DFT results

* Ga4B2N3P3 (P3m1, no. 156): LDA (remark: doubtful: it includes the strain energy of another functional's geometry) formation energy per atom -0.3 eV per atom
* PtTa2S4Se2, sheet: r2SCAN (remark: doubtful: it includes the strain energy of another functional's geometry) formation energy per atom -0.9 eV per atom